First-principles data

## low-density a-InGaZnO4 model with ρ = 5.24 g·cm⁻³, O atom (bonded to 1 In, 1 Ga and 1 Zn; 2.64 Å from the defect) at an O vacancy holding one H (charge -1; as H on metal; the missing O was bonded to 2 In, 1 Ga and 1 Zn; nearest metals Zn at 1.8 Å, Ga at 1.9 Å, In at 2.0 Å, In at 2.6 Å and In at 3.8 Å)
r²SCAN results
remark: not checked against measurements; a learned potential made the glass; it may ionize in a larger cell; metals trap two of the electrons, and in HSE06 such forms are almost never as stable as charge +1; without the cell's charged background, about 0.2 eV higher per unit of positive charge; with the core hole its sign may differ
initial-state O 1s binding-energy shift (relative to its element's mean in the defect-free film): -0.21 eV
initial-state O 1s binding-energy shift (relative to the same atom without the defect): -0.34 eV

## amorphous mixed oxide of indium, gallium and zinc in the atomic proportions 1:3:2, O atom (bonded to 2 Ga and 2 Zn; 2.54 Å from the defect) at an O vacancy holding one H (charge -1; as H on metal; the missing O was bonded to 3 Ga and 1 Zn; nearest metals Ga at 2.0 Å, Ga at 2.2 Å, Ga at 2.4 Å, Zn at 2.4 Å and Ga at 3.0 Å)
r²SCAN results
remark: not checked against measurements; a learned potential made the glass; it may ionize in a larger cell; metals trap two of the electrons, and in HSE06 such forms are almost never as stable as charge +1; includes a lasting rearrangement of the glass; without the cell's charged background, about 0.2 eV higher per unit of positive charge; with the core hole its sign may differ
initial-state O 1s binding-energy shift (relative to its element's mean in the defect-free film): 0.29 eV
initial-state O 1s binding-energy shift (relative to the same atom without the defect): -0.12 eV

## amorphous oxide of Ga and Zn in the atomic ratio 2:1, O atom (bonded to 3 Ga; 3.66 Å from the defect) at an O vacancy holding two H (charge +2; as one H on metal and a hydroxyl; the missing O was bonded to 3 Ga; nearest metals Ga at 1.6 Å, Ga at 2.0 Å, Ga at 2.3 Å, Zn at 3.1 Å and Ga at 3.2 Å)
r²SCAN results
remark: not checked against measurements; a learned potential made the glass; without the cell's charged background, about 0.2 eV higher per unit of positive charge; with the core hole its sign may differ
initial-state O 1s binding-energy shift (relative to its element's mean in the defect-free film): 0.60 eV
initial-state O 1s binding-energy shift (relative to the same atom without the defect): 0.28 eV

## amorphous mixed oxide of indium, gallium and zinc in the atomic proportions 3:1:2, O atom (bonded to 3 In and 1 Zn; 2.53 Å from the defect) at interstitial H (charge -1; as a hydroxyl; nearest metals In at 2.6 Å, In at 2.7 Å, In at 3.0 Å, In at 3.0 Å and In at 3.1 Å)
r²SCAN results
remark: not checked against measurements; a learned potential made the glass; the structure isn't a minimum in HSE06; it may ionize in a larger cell; metals trap two of the electrons, and in HSE06 such forms are almost never as stable as charge +1; includes a lasting rearrangement of the glass; without the cell's charged background, about 0.2 eV higher per unit of positive charge; with the core hole its sign may differ
initial-state O 1s binding-energy shift (relative to its element's mean in the defect-free film): -0.05 eV
initial-state O 1s binding-energy shift (relative to the same atom without the defect): -0.69 eV

## amorphous mixed oxide of indium, gallium and zinc in the atomic proportions 5:1:3, O atom (bonded to 4 In; 3.51 Å from the defect) at interstitial H (charge -1; as a hydroxyl; nearest metals Ga at 2.4 Å, In at 2.4 Å, In at 2.7 Å, Ga at 2.9 Å and In at 2.9 Å)
r²SCAN results
remark: not checked against measurements; a learned potential made the glass; the structure isn't a minimum in HSE06; metals trap two of the electrons, and in HSE06 such forms are almost never as stable as charge +1; includes a lasting rearrangement of the glass; without the cell's charged background, about 0.2 eV higher per unit of positive charge; with the core hole its sign may differ
initial-state O 1s binding-energy shift (relative to its element's mean in the defect-free film): -0.16 eV
initial-state O 1s binding-energy shift (relative to the same atom without the defect): 0.14 eV

## amorphous mixed oxide of indium, gallium and zinc in the atomic proportions 4:2:3, O atom (bonded to 3 In and 1 Ga; 3.47 Å from the defect) at an O vacancy (charge +2; the missing O was bonded to 2 In and 2 Zn; nearest metals Zn at 2.3 Å, In at 2.5 Å, Zn at 2.6 Å, In at 3.1 Å and In at 3.3 Å)
r²SCAN results
remark: not checked against measurements; a learned potential made the glass; without the cell's charged background, about 0.2 eV higher per unit of positive charge; with the core hole its sign may differ
initial-state O 1s binding-energy shift (relative to its element's mean in the defect-free film): 0.35 eV
initial-state O 1s binding-energy shift (relative to the same atom without the defect): -0.01 eV

## amorphous oxide of In and Ga in the atomic ratio 1:5, O atom (bonded to 3 Ga; 3.49 Å from the defect) at interstitial H (charge -1; as H on metal; nearest metals Ga at 1.6 Å, In at 2.5 Å, Ga at 3.0 Å, Ga at 3.2 Å and Ga at 3.5 Å)
r²SCAN results
remark: not checked against measurements; a learned potential made the glass; usually not the lowest form at this charge; without the cell's charged background, about 0.2 eV higher per unit of positive charge; with the core hole its sign may differ
initial-state O 1s binding-energy shift (relative to its element's mean in the defect-free film): -0.66 eV
initial-state O 1s binding-energy shift (relative to the same atom without the defect): -0.33 eV

## amorphous mixed oxide of indium, gallium and zinc in the atomic proportions 1:2:1, O atom (bonded to 1 In, 2 Ga and 1 Zn; 3.87 Å from the defect) at an O vacancy holding one H (charge -1; as H on metal; the missing O was bonded to 3 Ga; nearest metals Ga at 1.4 Å, Zn at 2.0 Å, Ga at 2.3 Å, Zn at 3.0 Å and Ga at 3.2 Å)
r²SCAN results
remark: not checked against measurements; a learned potential made the glass; metals trap two of the electrons, and in HSE06 such forms are almost never as stable as charge +1; without the cell's charged background, about 0.2 eV higher per unit of positive charge; with the core hole its sign may differ
initial-state O 1s binding-energy shift (relative to its element's mean in the defect-free film): -0.19 eV
initial-state O 1s binding-energy shift (relative to the same atom without the defect): 0.04 eV

## amorphous-phase Ga2O3, O atom (bonded to 3 Ga; 3.62 Å from the defect) at an O vacancy holding one H (charge -1; as H on metal; the missing O was bonded to 4 Ga; nearest metals Ga at 1.2 Å, Ga at 1.5 Å, Ga at 3.2 Å, Ga at 3.4 Å and Ga at 3.4 Å)
r²SCAN results
remark: not checked against measurements; a learned potential made the glass; metals trap two of the electrons, and in HSE06 such forms are almost never as stable as charge +1; without the cell's charged background, about 0.2 eV higher per unit of positive charge; with the core hole its sign may differ
initial-state O 1s binding-energy shift (relative to its element's mean in the defect-free film): 0.17 eV
initial-state O 1s binding-energy shift (relative to the same atom without the defect): -0.13 eV

## amorphous In-Ga-Zn oxide (In:Ga:Zn = 4:1:1), O atom (bonded to 3 In; 3.66 Å from the defect) at an O vacancy (charge +2; the missing O was bonded to 4 In; nearest metals In at 2.2 Å, In at 2.2 Å, In at 2.7 Å, In at 3.4 Å and In at 3.7 Å)
r²SCAN results
remark: not checked against measurements; a learned potential made the glass; includes a lasting rearrangement of the glass; without the cell's charged background, about 0.2 eV higher per unit of positive charge; with the core hole its sign may differ
initial-state O 1s binding-energy shift (relative to its element's mean in the defect-free film): -0.50 eV
initial-state O 1s binding-energy shift (relative to the same atom without the defect): -0.06 eV

## amorphous oxide of In and Ga in the atomic ratio 1:1, O atom (bonded to 3 In and 1 Ga; 2.88 Å from the defect) at an O vacancy holding one H (charge +1; as H on metal; the missing O was bonded to 1 In and 2 Ga; nearest metals Ga at 1.8 Å, In at 2.0 Å, Ga at 2.7 Å, Ga at 3.0 Å and In at 3.2 Å)
r²SCAN results
remark: not checked against measurements; a learned potential made the glass; without the cell's charged background, about 0.2 eV higher per unit of positive charge; with the core hole its sign may differ
initial-state O 1s binding-energy shift (relative to its element's mean in the defect-free film): 0.48 eV
initial-state O 1s binding-energy shift (relative to the same atom without the defect): 0.09 eV

## amorphous mixed oxide of indium, gallium and zinc in the atomic proportions 1:1:4, O atom (bonded to 1 In and 3 Zn; 3.59 Å from the defect) at an O vacancy (charge +2; the missing O was bonded to 1 In and 3 Zn; nearest metals Zn at 2.4 Å, Zn at 2.4 Å, Zn at 2.4 Å, In at 2.6 Å and Zn at 3.1 Å)
r²SCAN results
remark: not checked against measurements; a learned potential made the glass; includes a lasting rearrangement of the glass; without the cell's charged background, about 0.2 eV higher per unit of positive charge; with the core hole its sign may differ
initial-state O 1s binding-energy shift (relative to its element's mean in the defect-free film): 0.44 eV
initial-state O 1s binding-energy shift (relative to the same atom without the defect): 0.35 eV